Calculated properties

| formula | system | theory | remark | result |
|---|---|---|---|---|
| alpha-cristobalite SiO2 (101) surface carrying 4.9 × 10¹⁴ single silanols/cm² | band of the Si-O stretch of OH bonded to Si (mixed with the motion of the slab's own bonds; 3 modes per cell) at the reacting site after the step O-H* + HfBr4 → O-HfBr3* + HBr, slab model with a cell area of 1.6 nm² | DFT-PBEsol | not checked against measurements; the product may have lower forms; rough, from few k-points | in-plane IR intensity per cell (x + y) 220 km/mol |
| (0001) face of beta-Si3N4 carrying 6.0 NH2 sites and 6.0 NH sites per nm² | band of the rock of NH2 bonded to Si (5 modes per cell) at the reacting site before the step N-H* + Hf(NMe2)4 → N-Hf(NMe2)3* + HNMe2, slab model with a cell area of 1.5 nm² | r2SCAN+rVV10 | not checked against measurements | infrared intensity per cell for polarization perpendicular to the surface 8.3 km/mol |
| Si(110) covered with hydrogen except at the reacting site | band of the scissor of SiH2 bonded to Cl and Ge (one mode per cell) at the reacting site after the step SiH2Cl2(g) → SiH2Cl* + Cl* (at two bonded surface atoms (bare Si and bare Ge)), slab model with a cell area of 1.3 nm² | rev-vdW-DF2 | not checked against measurements; the product may have lower forms | infrared intensity per cell for polarization perpendicular to the surface 6.2 km/mol |